Simulation summary

According to PBE, Al4AsSb3 (P-43m) (remark: doubtful) has a static dielectric constant of 13.4.